Computed values

Crystal	Case	Functional	Remark	Lower-bound log₁₀ uptake-rate ratio, TiN(100)/Si$_3$N$_4$, at 150 °C	Lower-bound log₁₀ uptake-rate ratio, TiN(100)/Si$_3$N$_4$, at 250 °C	Lower-bound log₁₀ uptake-rate ratio, TiN(100)/Si$_3$N$_4$, at 350 °C	Upper estimate of the log10 relative uptake rate, TiN (100) versus Si$_3$N$_4$, at 150 °C	Upper estimate of the log10 relative uptake rate, TiN (100) versus Si$_3$N$_4$, at 250 °C	Upper estimate of the log10 relative uptake rate, TiN (100) versus Si$_3$N$_4$, at 350 °C
clean TiN(100) vs. amorphous Si$_3$N$_4$ (4.3 NH$_2$/nm², 4.3 NH/nm²)	initial uptake of tricarbonyl(trimethylenemethane)ruthenium after the inhibitor acetic acid (100 Pa; a layer with a one-molecule gap in each cell wherever it stays), P$_{prec}$ = 10 Pa	transition-state theory on optB88-vdW//r2SCAN+rVV10 (no better than guessing on published processes)	r2SCAN+rVV10 missed its lab check on sticking probabilities; first steps on ideal surfaces, not a film's selectivity; one patch of a glass that a learned potential made; the limits are for a further step that takes 1 s or no time; the slab has a lower form; this approach missed its lab check on selectivity; uptake on Si3N4 may be too low; uptake on TiN(100) is rough	-2.8	-3.0	-2.5	14.3	10.0	8.4